Within PBEsol, the (100) face of tetragonal Pd4Au4Ag in #139 (4.2 Å film) is found to have a work function of 5.25 eV.
A germanium-on-indium substitution (Ge_In) in cubic NbMn4In in #216 (1 in 4) was studied in r2SCAN, where its density of states within about 0.4 eV of the Fermi level equals 0.942 states/eV per atom, its spin polarisation near the Fermi level equals -8.42 %, its net spin moment of the cell equals 31.57 μB and its largest spin moment on one atom equals 3.039 μB.
Within vdW-DF-C09, the (100) face of tetragonal ScNi2Ge2 in #139 (7.7 Å film) (remark: doubtful: it includes the strain energy of another functional's geometry) is found to have a surface energy of 1.96 J/m2.
A neutral vacancy on the iron sublattice (V_Fe) in rhombohedral LiFePb2O6 in #146 (40-atom cell) was studied in r2SCAN (remark: doubtful: the cells may be in different spin or electronic states, so their differences needn't come from the stated change), where its density of states within about 0.4 eV of the Fermi level equals 0.090 states/eV per atom, its spin polarisation near the Fermi level equals -93.27 %, its net spin moment of the cell equals 6.008 μB and its largest spin moment on one atom equals 1.666 μB.
Se substituting for Cl in Rb2AgBr3Cl in Amm2 (12.5% Se) was studied in PBEsol, where its density of states within about 0.4 eV of the Fermi level equals 0.263 states/eV per atom.
Within HSEsol, the (100) face of tetragonal CsPb2F5 in #139 (4.7 Å film) (remark: doubtful: the cells may differ in a second way, such as a distortion that only some of them made, so their differences needn't come from the stated change) is found to have an ionization energy of 6.69 eV.
Within PBEsol, trigonal Sc3AgZn8 in #156 is found to have a volume of 15.7 Å³/atom.
Neutral antisite silver on the tin sublattice (Ag_Sn) (site 1 of 2) in tetragonal AgSn4Sb5 in #139 (50-atom cell) was studied in rSCAN, where its density of states within about 0.4 eV of the Fermi level equals 0.462 states/eV per atom.
The (110) face of tetragonal La5Ag4Al in #123 (10.6 Å film) was studied in PBEsol, where its surface energy equals 0.86 J/m2.
trigonal TaWMo2P4 in #156 was studied in HSE06, where its density of states within about 0.2 eV of the Fermi level equals 0.341 states/eV per atom.
Within PBEsol, a neutral vacancy on the cadmium sublattice (V_Cd) in monoclinic Cs4CdZnPb2 in #12 (32-atom cell) is found to have a computed gap between filled and empty levels of 0.038 eV.
The (11-20) face of rhombohedral MnPdS2 in #166 (7.8 Å film) was studied in r2SCAN, where its density of states within about 0.2 eV of the Fermi level equals 0.445 states/eV per atom, its spin polarisation near the Fermi level equals 19.59 % and its largest spin moment on one atom equals 3.899 μB.
Ba2Sr3Ca in Amm2 was studied in BEEF-vdW, where its energy of mixing from Ba5Ca and Sr5Ca in the P-62m structure equals 7.050 meV/atom.
Within r2SCAN, monoclinic Ca4Bi4O8IBrCl2 in #8 is found to have a formation energy of -2.16 eV/atom.
A lithium-on-zinc substitution (Li_Zn) in hexagonal MgZnGa in #187 (1 in 12) was studied in PET-OMAD-S (machine-learned potential) (remark: doubtful: the cell's symmetry or starting geometry may have kept it from a lower structure), where its substitution energy equals -0.29 eV.
A neutral oxygen interstitial (O_i) in cubic Ba6HfO8 in #225 (30-atom cell, from the pure elements) was studied in MACE-MPA-0 (machine-learned potential), where its formation energy equals -0.64 eV.